Calculated properties

second transition state in the aqueous cleavage of the Si-O bond of Si(OH)3-OSi(NH2)3 (a cluster model of silicon oxynitride) by H3PO4, 3 further explicit waters, etchant at 1 mol/L, associative path; at this point: Si-O breaks and 2 H transfers by ωB97M-V/SMD//B3LYP-D4 → WBI of the Si–O bond to the leaving group 0.38, net atomic charge of the silicon centre from intrinsic atomic orbitals 1.88 e, IAO charge on the leaving O -0.93 e
second transition state in the aqueous cleavage of the Si-O bond of Si(OH)3-OB(OH)3⁻ (a cluster model of borosilicate glass) by two HF, 3 further explicit waters, etchant at 1 mol/L, its parts already together, associative path; at this point: H transfer by ωB97M-V/SMD//B3LYP-D4 → WBI of the Si–O bond to the leaving group 0.58, net atomic charge of the silicon centre from intrinsic atomic orbitals 1.90 e, IAO charge on the leaving O -0.91 e
second transition state in the aqueous cleavage of the Si-O bond of Si(CH3)(OH)2-OSi(OH)3 (a cluster model of a low-k organosilicate) by F⁻ with NH4⁺, 3 further explicit waters, etchant at 1 mol/L, its parts already together, associative path; at this point: Si-O breaks by ωB97M-V/SMD//B3LYP-D4 → WBI of the Si–O bond to the leaving group 0.21, net atomic charge of the silicon centre from intrinsic atomic orbitals 1.84 e, IAO charge on the leaving O -1.06 e
second intermediate in the aqueous cleavage of the Si-O bond of SiF3-OAl(OH)3⁻ (a cluster model of a silicate of Al) by HF2⁻, 3 further explicit waters, etchant at 1 mol/L, associative path; at this point: adduct by ωB97M-V/SMD//B3LYP-D4 (remark: continuum solvation is poor at so high a charge) → WBI of the Si–O bond to the leaving group 0.45, net atomic charge of the silicon centre from intrinsic atomic orbitals 1.99 e, IAO charge on the leaving O -0.87 e